Computed values

r²SCAN + T-matrix and Boltzmann transport gives Li incorporated on the C sublattice (Li_C) in 4H-silicon carbide (4H, [Li_C(k)] = 1×10²⁰ cm⁻³, q = -1, Li atom relaxed off-site, akin to an interstitial–vacancy complex, electron–phonon scattering not included) (remark: this method missed its lab check on dopants that give free carriers; the defect's scattering is probably a little low) a mode-averaged phonon-defect scattering rate at ν = 2 THz of 0.39 ns⁻¹, a mode-averaged phonon-defect scattering rate at ν = 3 THz of 2.1 ns⁻¹, a mode-averaged phonon-defect scattering rate at ν = 4 THz of 7.4 ns⁻¹, a mode-averaged phonon-defect scattering rate at ν = 6 THz of 79 ns⁻¹, a mode-averaged phonon-defect scattering rate at ν = 8 THz of 210 ns⁻¹ and a mode-averaged phonon-defect scattering rate at ν = 12 THz of 200 ns⁻¹.

HSE06 (partly with r²SCAN force constants) + T-matrix and Boltzmann transport predicts that Si incorporated on the N sublattice (Si_N) in gallium nitride (defect charge -1, concentration 1e20 cm⁻³, carrier-phonon scattering not included) (remark: the same calculation in r2SCAN missed its lab check on dopants that give free carriers; the defect's scattering is probably a little low; the change in the bonds probably reaches beyond the atoms calculated) has a mode-averaged phonon-defect scattering rate at ν = 1 THz of 0.088 ns⁻¹, a mode-averaged phonon-defect scattering rate at ν = 1.5 THz of 0.48 ns⁻¹, a mode-averaged phonon-defect scattering rate at ν = 2 THz of 1.8 ns⁻¹, a mode-averaged phonon-defect scattering rate at ν = 3 THz of 18 ns⁻¹, a mode-averaged phonon-defect scattering rate at ν = 4 THz of 110 ns⁻¹ and a mode-averaged phonon-defect scattering rate at ν = 6 THz of 74 ns⁻¹.